Computed values

| Compound | Space group | Case | Method | Remark | Result |
|---|---|---|---|---|---|
| Zr2As3Se | P4mm | Br on the Se site (Br_Se), 1 in 4 | GGA-PBE | - | density of states N(E) averaged over approximately EF ± 0.4 eV 0.281 states/eV per atom |
| BaReO3 | Pm-3m | - | GGA-PBEsol | doubtful | density of states N(E) averaged over approximately EF ± 0.4 eV 0.556 states/eV per atom |
| Zr2CSn MAX phase | P63/mmc | neutral C vacancy (V_C), 32-atom cell | GGA-PBEsol | - | density of states N(E) averaged over approximately EF ± 0.4 eV 0.456 states/eV per atom |
| MnFe3 intermetallic | Cmmm | Co on the Mn site (Co_Mn), 25% Co | GGA-PBE | doubtful | density of states N(E) averaged over approximately EF ± 0.4 eV 1.002 states/eV per atom; spin polarization P close to the Fermi level 24.21 %; total magnetization of the cell 31.1 μB; max. atomic spin moment ms 2.354 μB |